First-principles data

With RPBE ΔSCF on r2SCAN+rVV10 geometries, we obtain for an O atom (bonded to C, and to 2 Mo of the surface) of intact adsorbed CO2 on Mo(110), with half a layer of O in threefold hollows (2×1) (coverage 0.89 per nm²) (remark: not checked against measurements) a chemical shift of the oxygen 1s binding energy relative to oxygen bonded to carbon in CO2 vapour, corrected by adding the work function of the adsorbate-free surface of -5.18 eV. With r2SCAN ΔSCF, we obtain for an O atom (bonded to 3 Hf at 2.09 to 2.15 Å; 1.9 Å from the defect's centre; 4.3 Å into the amorphous HfO2 from the electrode's outer plane) at an O vacancy (3.8 Å into the amorphous HfO2 from the electrode's outer plane) in a stack of amorphous HfO2 film with TaN(001) top and bottom electrodes and 4.8 × 10¹⁴ cm⁻² of extra oxygen (remark: atoms' shifts narrowly missed their lab check; one small model of the interface; the stack has a lower, rebuilt form; the shift's zero is unsure by a few tenths of an eV) a ΔBE(O 1s) vs. the defect-free a-HfO2 average at 3–5.5 Å from the metal of 0.72 eV. With HSE06 ΔSCF on r2SCAN+rVV10 geometries, we obtain for an O atom (bonded to 2 Si of the surface) of reacted N2O (split into N2 (with no bond to the surface) and O (on Si)) on Si(100)-(2×1), with one F on each dimer atom (coverage 0.85 per nm²) (remark: not checked against measurements; other products may be lower) an O 1s CLS vs. N-bonded O in gas-phase N2O of -3.82 eV. With PBEsol ΔSCF on r2SCAN geometries, we obtain for nitrogen in an interstitial position in ordered Hf0.5Zr0.5O2 in Pc, #7 (polar orthorhombic phase, Hf and Zr in alternate (001) planes, charge +1, atom: O with 1 N at 1.41 Å, 2 Zr at 2.13 to 2.26 Å and 1 Hf at 2.62 Å, 1.4 Å from the defect) (remark: such values missed their lab check) an O 1s core-level shift relative to the same site in the perfect crystal of 2.31 eV and an O 1s core-level binding energy shift relative to the average over O sites in the perfect crystal of 2.09 eV. Calculations on an O atom (bonded to O, and to Ga of the surface) of intact adsorbed O3 on amorphous InGaZnO4 with a surface OH density of 6.9 nm⁻² (coverage 0.86 × 10¹⁴ cm⁻²) with HSE06 ΔSCF on r2SCAN+rVV10 geometries (remark: not checked against measurements; one small patch, and a learned potential made the glass; the surface is metastable, as it has a lower form; a bond of the surface opens) yield a ΔBE(O 1s) vs. O bonded to O in O3(g) of -5.01 eV. Calculations on a vacancy of In next to interstitial H in bixbyite In2O3 in Ia-3 (charge -2, on the In site with 6 O at 2.13 to 2.23 Å, atom: O with 3 In at 2.05 to 2.12 Å, 2.4 Å from the defect) with PBEsol ΔSCF on r2SCAN geometries (remark: such values missed their lab check) yield a ΔBE(O 1s) vs. defect-free bulk of -1.39 eV. Calculations on an O atom (bonded to H and C; accepting an H bond from O, donating an H bond to O) of intact adsorbed tBuCOOH on dehydrated amorphous SiO2 with strained, exposed Si sites and 1.4 free OH/nm² (coverage 0.69 × 10¹⁴ cm⁻²) with HSE06 ΔSCF on r2SCAN+rVV10 geometries (remark: not checked against measurements; one small patch, and a learned potential made the glass; the surface is metastable, as it has a lower form; at best metastable, as a reacted form is lower) yield a core-level O 1s binding-energy shift (relative to O bonded to H and C in gaseous tBuCOOH) of 0.15 eV. With HSE06 ΔSCF on r2SCAN geometries, we obtain for an O atom (of a hydroxyl; neighbours Ga at 2.07 Å (which has 5 O), In at 2.21 Å (6 O), In at 2.46 Å (5 O); H at 0.986 Å; 0.99 Å from the defect) at interstitial H (charge -1; as a hydroxyl; nearest metals Ga at 2.5 Å, In at 2.7 Å, Ga at 2.8 Å, In at 3.0 Å and Zn at 3.1 Å) in amorphous In-Ga-Zn oxide (In:Ga:Zn = 1:1:2) (remark: a learned potential made the glass; the structure isn't a minimum in HSE06; metals trap two of the electrons, and in HSE06 such forms are almost never as stable as charge +1; includes a lasting rearrangement of the glass; without the cell's charged background, about 0.2 eV higher per unit of positive charge) an O 1s chemical shift in binding energy, referenced to the average of all O sites in the defect-free film of 1.33 eV. Calculations on an O atom (bonded to H and C, and to Zr of the surface; donating an H bond to O) of intact adsorbed MeOH on clean m-ZrO2(-111) (coverage 0.75 × 10¹⁴ cm⁻²) with PBEsol ΔSCF on r2SCAN+rVV10 geometries (remark: not checked against measurements) yield an O 1s core-level shift relative to O bonded to H and C in gas-phase methanol of -1.34 eV. With LAK ΔSCF on r2SCAN geometries, we obtain for an O atom (of a hydroxyl; neighbours Ga at 1.94 Å (which has 5 O), Ga at 2.01 Å (5 O); H at 0.983 Å; 0.98 Å from the defect) at interstitial H (charge +1; as a hydroxyl; nearest metals Ga at 2.4 Å, Ga at 2.5 Å, Zn at 2.8 Å, Zn at 2.9 Å and Zn at 3.3 Å) in amorphous gallium-zinc oxide (2:1 Ga:Zn) (remark: a learned potential made the glass; includes a lasting rearrangement of the glass; without the cell's charged background, about 0.2 eV higher per unit of positive charge) an O 1s chemical shift in binding energy, referenced to the average of all O sites in the defect-free film of 1.27 eV. Calculations on an O atom (bonded to H and C, and to Ti of the surface) of intact adsorbed tBuCOOH on TiN(100) (clean surface) (coverage 0.86 × 10¹⁴ cm⁻²) with PBEsol ΔSCF on r2SCAN+rVV10 geometries (remark: not checked against measurements; at best metastable, as a reacted form is lower) yield a core-level O 1s binding-energy shift (relative to O bonded to H and C in gaseous tBuCOOH, after adding the adsorbate-free surface's work function) of -3.81 eV. Calculations on an O atom (neighbours In at 2.07 Å (which has 5 O), In at 2.12 Å (6 O), In at 2.14 Å (5 O), In at 2.45 Å (5 O); 2.38 Å from the defect) at an O vacancy holding one H (charge +1; as H on metal; the missing O was bonded to 3 In and 1 Zn; nearest metals Zn at 1.8 Å, In at 2.1 Å, In at 2.3 Å, In at 2.6 Å and In at 3.4 Å) in amorphous indium-zinc oxide (2:1 In:Zn) with LAK ΔSCF on r2SCAN geometries (remark: not checked against measurements; a learned potential made the glass; without the cell's charged background, about 0.2 eV higher per unit of positive charge) yield an O 1s chemical shift in binding energy, referenced to the average of all O sites in the defect-free film of 0.00 eV. Calculations on an O atom (bonded to 1 Si at 1.72 Å and 2 Al at 1.83 to 1.85 Å; 4.2 Å from the defect's centre; 1.3 Å into the amorphous Al2O3 from the interface) at an O vacancy with added F (charge -1; 1.1 Å into the amorphous Al2O3 from the interface) in a stack of a-Al2O3/a-SiO2 stack with r2SCAN ΔSCF on HSE06 geometries (remark: atoms' shifts narrowly missed their lab check; one small model of the interface; atoms move off their sites) yield a ΔBE (O 1s, same atom, with defect minus without) of -0.98 eV. With HSE06 ΔSCF on r2SCAN geometries, we obtain for an O atom (neighbours Zn at 1.92 Å (which has 4 O), Zn at 1.94 Å (4 O), Ga at 1.95 Å (5 O), Zn at 2.05 Å (5 O); 2.42 Å from the defect) at interstitial H (charge -1; as H on metal; nearest metals Ga at 1.6 Å, Ga at 2.0 Å, Zn at 2.6 Å, Zn at 3.1 Å and In at 3.3 Å) in amorphous 2:1:3 indium-gallium-zinc oxide (remark: not checked against measurements; a learned potential made the glass; usually not the lowest form at this charge; without the cell's charged background, about 0.2 eV higher per unit of positive charge) an O 1s chemical shift in binding energy, referenced to the average of all O sites in the defect-free film of -0.24 eV. With HSE06 ΔSCF on r2SCAN geometries, we obtain for an O atom (neighbours Ga at 1.91 Å (which has 4 O), Ga at 1.92 Å (4 O), In at 2.24 Å (6 O), In at 2.26 Å (6 O)) in amorphous In-Ga oxide (In:Ga = 2:1) (defect-free, quenched sample 1) (remark: not checked against measurements; a learned potential made the glass) an O 1s chemical shift in binding energy, referenced to the average of all O sites in the defect-free film of 0.96 eV. Calculations on an O atom (neighbours Ga at 1.87 Å (which has 5 O), In at 2.09 Å (6 O), In at 2.19 Å (5 O)) in amorphous In-Ga-Zn oxide (In:Ga:Zn = 10:1:1) (defect-free, quenched sample 3) with HSE06 ΔSCF on r2SCAN geometries (remark: not checked against measurements; a learned potential made the glass) yield an O 1s chemical shift in binding energy, referenced to the average of all O sites in the defect-free film of 0.03 eV. With r2SCAN ΔSCF, we obtain for boron on the silicon site in zircon-type hafnium orthosilicate (charge -1, atom: O with 1 B at 1.51 Å and 2 Hf at 2.11 to 2.19 Å, 1.5 Å from the defect) (remark: such values missed their lab check) a ΔBE(O 1s) vs. defect-free bulk of -1.08 eV, an initial-state contribution to the O 1s core-level shift relative to the perfect crystal of -0.83 eV and a screening contribution to the O 1s binding-energy shift with respect to the pristine crystal of -0.25 eV. With r2SCAN ΔSCF, we obtain for an O atom (neighbours Ga at 1.89 Å (which has 4 O), In at 2.22 Å (5 O), In at 2.23 Å (5 O), In at 2.44 Å (6 O); 1.75 Å from the defect) at an O vacancy (charge +2; the missing O was bonded to 2 In and 1 Ga; nearest metals Ga at 2.0 Å, In at 2.0 Å, In at 2.9 Å, In at 3.4 Å and Ga at 3.5 Å) in amorphous 1:2:1 indium-gallium-zinc oxide (remark: not checked against measurements; a learned potential made the glass; includes a lasting rearrangement of the glass; without the cell's charged background, about 0.2 eV higher per unit of positive charge) an O 1s chemical shift in binding energy, referenced to the average of all O sites in the defect-free film of 0.85 eV. Calculations on an O atom (bonded to 4 Zr at 2.02 to 2.82 Å; 5.7 Å into the amorphous ZrO2 from the interface) in a stack of a-ZrO2/a-Al2O3 stack with HSE06 ΔSCF (remark: atoms' shifts narrowly missed their lab check; one small model of the interface) yield a ΔBE(O 1s) vs. the amorphous ZrO2 interior mean of -0.25 eV. With LAK ΔSCF on r2SCAN geometries, we obtain for an O atom (neighbours Zn at 1.94 Å (which has 4 O), Zn at 2.00 Å (4 O), Zn at 2.09 Å (5 O), In at 2.17 Å (5 O)) in amorphous indium-zinc oxide (1:5 In:Zn) (pristine structure from quench run 2) (remark: not checked against measurements; a learned potential made the glass) an O 1s chemical shift in binding energy, referenced to the average of all O sites in the defect-free film of 0.16 eV. With PBEsol ΔSCF on r2SCAN+rVV10 geometries, we obtain for an O atom (bonded to O and 3 Mg of the surface) of adsorbed atomic O on fluorinated MgO(111), with 13.1 bridging F per nm² (coverage 1.09 × 10¹⁴ cm⁻²) (remark: not checked against measurements; a bond of the surface opens) an EB(O 1s) − EB(O 1s of O bonded to 2 H in gas-phase H2O) of -1.23 eV. With PBEsol ΔSCF on r2SCAN geometries, we obtain for nitrogen on the oxygen site adjacent to hydrogen in an interstitial position in monoclinic gallia (charge 0, on the O site with 3 Ga at 1.84 to 1.94 Å, atom: O with 3 Ga at 1.86 to 1.98 Å, 1.7 Å from the defect) (remark: such values missed their lab check) an O 1s core-level shift relative to the same site in the perfect crystal of 0.22 eV and an O 1s core-level binding energy shift relative to the average over O sites in the perfect crystal of 0.33 eV. With HSE06 ΔSCF on r2SCAN geometries, we obtain for titanium on the silicon site in disilicon dinitride oxide (Si2N2O) in Cmc2_1, #36 (charge 0, atom: O with 1 Si at 1.62 Å and 1 Ti at 1.80 Å, 1.8 Å from the defect) (remark: such values missed their lab check) a ΔBE(O 1s) vs. defect-free bulk of -0.82 eV. Calculations on an O atom (bonded to 3 Al at 1.80 to 2.02 Å and 1 Ti at 2.10 Å; 2.0 Å into the amorphous Al2O3 from the electrode's outer plane) in a stack of TiN(001)/a-Al2O3/TiN(001) MIM structure with LAK ΔSCF on r2SCAN geometries (remark: atoms' shifts narrowly missed their lab check; one small model of the interface; the stack has a lower, rebuilt form; the shift's zero is unsure by a few tenths of an eV) yield an O 1s CLS vs. mean BE in a-Al2O3 at 3–5.5 Å from the metal of -0.94 eV. Calculations on an O atom (bonded to 3 Si at 1.75 to 1.88 Å; 4.6 Å from the defect's centre; 4.8 Å into the amorphous SiO2 from the interface) at an O vacancy (charge +2; 4.4 Å into the amorphous SiO2 from the interface) in a stack of a-SiO2/a-InGaZnO4 stack (model 2) with PBEsol ΔSCF on HSE06 geometries (remark: atoms' shifts narrowly missed their lab check; one small model of the interface; not converged with the cell's size; includes this model's interface dipole) yield an O 1s XPS peak shift toward higher binding energy from the average position inside the amorphous InGaZnO4 before the defect is introduced of 4.64 eV, an initial-state component of the O 1s binding-energy shift, referenced to the average peak position inside the pristine a-InGaZnO4 of 3.36 eV and a total minus initial-state O 1s BE shift, both measured from the mean line inside the amorphous InGaZnO4 with the defect absent of 1.28 eV. Calculations on an O atom (bonded to 2 Al at 1.71 to 1.72 Å with an angle of 141°; 5.7 Å from the defect's centre; 1.5 Å into the amorphous Al2O3 from the interface at the N face (000-1) of Al0.25Ga0.75N) at an O vacancy (charge 0; 2.9 Å into the amorphous Al2O3 from the interface at the N face (000-1) of Al0.25Ga0.75N) in a stack of Al2O3 on Al0.25Ga0.75N(0001) with HSE06 ΔSCF (remark: atoms' shifts narrowly missed their lab check; one small model of the interface; the glass has partly ordered) yield an O 1s XPS peak shift toward higher binding energy from the average position inside the amorphous Al2O3 before the defect is introduced of -1.36 eV. Calculations on an O atom (bonded to 3 Al at 1.74 to 1.87 Å; 3.6 Å from the defect's centre; 2.9 Å into the amorphous Al2O3 from the interface at the Ga face (0001) of GaN) at an O vacancy (charge +2; 2.7 Å into the amorphous Al2O3 from the interface at the Ga face (0001) of GaN) in a stack of Al2O3 on (0001) GaN with PBEsol ΔSCF on HSE06 geometries (remark: atoms' shifts narrowly missed their lab check; one small model of the interface; the glass has partly ordered; includes a wider rearrangement of the stack; atoms move off their sites) yield an O 1s XPS peak shift toward higher binding energy from the average position inside the amorphous Al2O3 before the defect is introduced of 0.49 eV, an initial-state component of the O 1s binding-energy shift, referenced to the average peak position inside the pristine a-Al2O3 of 0.52 eV and a total minus initial-state O 1s BE shift, both measured from the mean line inside the amorphous Al2O3 with the defect absent of -0.03 eV. Calculations on an O atom (in C2H3O2; bonded to C, and to Hf of the surface; one of 2 alike) of reacted acetic acid (split into C2H3O2 (on Hf) and H (on O)) on F-terminated amorphous HfO2 (6.7 F nm⁻²) (coverage 0.84 × 10¹⁴ cm⁻²) with r2SCAN ΔSCF on r2SCAN+rVV10 geometries (remark: not checked against measurements; one small patch, and a learned potential made the glass; the surface is metastable, as it has a lower form; other products may be lower) yield an O 1s CLS vs. C-bonded O in gas-phase AcOH of -0.32 eV, an initial-state term of ΔEB(O 1s) relative to O attached to C in AcOH gas of 1.45 eV and a core-hole screening part of the O 1s CLS relative to O bonded to C in an isolated AcOH molecule of -1.77 eV. Calculations on an O atom (of a hydroxyl; neighbours Zn at 2.01 Å (which has 5 O), Zn at 2.04 Å (4 O), Zn at 2.08 Å (5 O); H at 1.007 Å; 1.01 Å from the defect) at interstitial H (charge +1; as a hydroxyl; nearest metals Zn at 2.3 Å, Zn at 2.3 Å, Zn at 2.5 Å, In at 2.6 Å and In at 2.7 Å) in amorphous 3:1:2 indium-gallium-zinc oxide with HSE06 ΔSCF on r2SCAN geometries (remark: a learned potential made the glass; without the cell's charged background, about 0.2 eV higher per unit of positive charge) yield an O 1s chemical shift in binding energy, referenced to the average of all O sites in the defect-free film of 0.74 eV. Calculations on an O atom (bonded to 1 H at 1.01 Å and 3 Hf at 2.23 to 2.28 Å; bonded to the added H; 3.7 Å into the amorphous HfO2 from the interface) at interstitial H (charge +1; 3.7 Å into the amorphous HfO2 from the interface) in a stack of a-HfO2/1L-MoS2 heterostructure with HSE06 ΔSCF on HSE06+D3(BJ) geometries (remark: atoms' shifts narrowly missed their lab check; one small model of the interface) yield a ΔBE (O 1s, same atom, with defect minus without) of 1.79 eV. With r2SCAN ΔSCF, we obtain for the O atom (of those within 4 Å) whose 1s level changes most at an O vacancy holding one H (charge -1; with two electrons trapped on metals) in amorphous 2:3:1 indium-gallium-zinc oxide (remark: not checked against measurements; a learned potential made the glass; without the cell's charged background, about 0.2 eV higher per unit of positive charge; most sites may ionize in a larger cell; some sites include a lasting rearrangement of the glass; most sites are probably less stable than at charge +1) an O 1s core-level shift (CLS) averaged over 6 sites and referenced to the mean O binding energy in the defect-free film of -0.24 eV, an O 1s core-level binding energy shift relative to the O average in the defect-free film (minimum over 6 sites) of -0.68 eV and a shift in O 1s core-electron binding energy (ΔCEBE) from the O average of the film without defects, maximum of 6 sites of 0.50 eV. With HSE06 ΔSCF on r2SCAN geometries, we obtain for a random atom in amorphous indium-gallium oxide (1:1 In:Ga) (without defects) (remark: not checked against measurements; a learned potential made the glass) an average O 1s chemical shift for oxygen bonded to 3 In (3 sites, relative to the mean oxygen binding energy in the defect-free film) of -0.60 eV, a mean core-level binding-energy shift ΔEB of O 1s (5 sites bonded to 3 In and 1 Ga, zero at the O average of the defect-free film) of 0.20 eV and a mean core-level binding-energy shift ΔEB of O 1s (8 sites bonded to 1 In and 2 Ga, zero at the O average of the defect-free film) of 0.24 eV.